substrate-free 1L 2H-MoSe2 with one W adatom; HSE06 (remark: the same atoms are lower as another defect; such sites, shapes and spins missed their lab check); total magnetic moment (spin only) in charge state +2: 0.0 μB; dNN(W–Mo), q = +2: 2.33 Å; Δz of W above the outermost atomic plane (q = +2): 0.09 Å; Bader charge on W (q = +2): 0.85 e; total magnetic moment (spin only) in charge state +1: 1 μB; dNN(W–Mo), q = +1: 2.32 Å
Al_Ga with added F near the a-Al2O3/a-InGaZnO4 interface, 2.2 Å into the amorphous InGaZnO4 from interface 1; HSE06 (remark: one site in one model); spin-only total magnetic moment of the supercell, charge state -1: 0.00 μB
Au on W's site in free-standing monolayer 2H-WSe2; HSE06 (remark: the spin is unsure; such sites, shapes and spins missed their lab check); total magnetic moment (spin only) in charge state -1: 2 μB
defect complex V_O + 2 F near the heterointerface of an amorphous HfO2 film on amorphous In2O3, 0.0 Å into the amorphous HfO2 from interface 1; HSE06 (remark: one site in one model); spin-only total magnetic moment of the supercell, charge state 0: 0.00 μB
H substituting for Se in free-standing monolayer 1T-HfSe2; HSE06 (remark: such sites, shapes and spins missed their lab check); total magnetic moment (spin only) in charge state +1: 0.0 μB; dNN(H–Hf), q = +1: 2.30 Å; Bader charge on H (q = +1): -0.66 e
nitrogen vacancy near the interface of silicon (001) with Si2N2O, 4.6 Å into the amorphous Si2N2O from interface 2, at a site bonded to 3 Si; HSE06 (remark: one site in one model); spin-only total magnetic moment of the supercell, charge state -1: 0.00 μB; smallest Si-Si interatomic distance across the vacant site (charge state -1): 2.27 Å
near-interface Sb_Si defect on a Si DB site (three N neighbors) in the SiO2/Si3N4 stack, 6.8 Å into the amorphous Si3N4 from interface 1; HSE06 (remark: one site in one model; the defect moves or rebonds away from this site); spin-only total magnetic moment of the supercell, charge state -2: 0.00 μB; shortest bond length of the Sb atom, to N, charge state -2: 2.11 Å; IAO charge of the Sb atom, charge state -2: 0.74 e
interstitial H near the interface of amorphous Al2O3 on amorphous InGaZn4O7, 4.0 Å into the amorphous Al2O3 from interface 1, bonded to 1 O at charge +1, bonded to 2 Al at charge -1; HSE06 (remark: one site in one model); spin-only total magnetic moment of the supercell, charge state -1: 0.00 μB; shortest bond length of the H atom, to Al, charge state -1: 1.735 Å; IAO charge of the H atom, charge state -1: -0.27 e